First-principles data

[PBEsol] Ba2UAu2S5 in C2/m, No. 12: Debye characteristic temperature from elastic data = 180.9 K
[r2SCAN] TiNb2Ga3 in Cmmm, No. 65: Debye characteristic temperature from elastic data = 366.2 K
[r2SCAN] CdLaAu2Zn2 in P-3m1, No. 164: Debye characteristic temperature from elastic data = 192.4 K
[PBEsol] Rh6Cu3AlIn2 in C2/m, No. 12: Debye characteristic temperature from elastic data = 351.4 K
[PBEsol] Hf4Fe3Ir in P4/mmm: Debye characteristic temperature from elastic data = 280.4 K